Simulation summary

tetragonal AgAuCuPSe$_4$ (space group I-4) by DFT (PBEsol) → maximum phonon frequency at Γ (simulation cell) 340.5 cm^-1
tetragonal OSZn$_2$ (space group I-42d) by MACE-MPA-0 (machine-learned potential) (remark: without LO-TO splitting) → highest Γ-point phonon frequency 407 cm^-1
monoclinic In$_6$PSbTe$_4$ (space group C2/m) by SevenNet-l3i5 (machine-learned potential) → arithmetic mean of the Voigt and Reuss shear moduli 17.51 GPa, isotropic Young's modulus in the Voigt–Reuss–Hill (VRH) scheme 46.28 GPa, Poisson's ratio (Voigt–Reuss–Hill average) 0.321, polycrystalline longitudinal sound velocity 3.196 km s⁻¹, speed of sound (shear waves, polycrystal) 1.640 km s⁻¹, Debye temperature from elastic wave velocities 178.5 K
L10 PtPd (space group P4/mmm) by DFT (PBEsol) → density of states within about 0.4 eV of the Fermi energy 1.197 states/eV per atom, maximum phonon frequency at Γ (simulation cell) 209.6 cm^-1
tetragonal AgAlCu$_2$O$_4$ (space group I-42m) by DFT (PBEsol) → speed of sound (shear waves, polycrystal) 2.114 km s⁻¹, Debye temperature from elastic wave velocities 318.8 K
triclinic Au$_4$Br$_3$ClSe$_4$ (space group P1) by rVV10 → incompressibility 24 GPa
Ba2Ga2TaNbO10 (space group P-1) by DFT-LDA (remark: doubtful: it includes the strain energy of another functional's geometry) → enthalpy of formation -3.00 eV per atom
rhombohedral Al$_3$In$_2$N$_5$ (space group R3m), biaxial ε$_∥$ = +1%, (0001) plane by DD-RSH-CAM → computed direct gap E$_g$,dir 2.525 eV
tetragonal AsInPd$_5$ (space group P4/mmm) by r2SCAN meta-GGA → mean atomic volume 16.2 Å3/atom
trigonal HfO$_8$P$_2$Sr (space group P-3) by HSE06 hybrid DFT (remark: without LO-TO splitting) → highest Γ-point phonon frequency 1237 cm^-1
OZn, [1-100]–[11-20] shear strain: +4.5% by DD-r2SCANH → computed direct gap E$_g$,dir 3.217 eV; vs expt.: unstrained OZn (wurtzite, P63mc): band gap 3.37 eV (bulk)
monoclinic AsMg$_5$P$_7$ (space group Cm) by DFT-LDA (remark: doubtful: the gap is so narrow that the bands may be inverted) → harmonic mean of the directional hole effective masses 0.453 m₀
orthorhombic Ga$_2$O$_5$Si (space group Pnnm) by mBEEF (remark: doubtful: it includes the strain energy of another functional's geometry) → enthalpy of formation -2.45 eV per atom
Ti-Co-Cu-Rh compound Ti6CoCuRh4 (space group I4/mmm, tetragonal) by HSE06 hybrid DFT (remark: doubtful) → net spin moment 0.23 μB per atom
SrBiBS4 (space group C2/m) by DFT-LDA (remark: doubtful: it includes the strain energy of another functional's geometry) → enthalpy of formation -0.99 eV per atom
CaAlNi4 (space group F-43m) by PET-OMat-S (machine-learned potential) → polycrystalline longitudinal sound velocity 5.426 km s⁻¹, speed of sound (shear waves, polycrystal) 2.651 km s⁻¹, Debye temperature from elastic wave velocities 370.4 K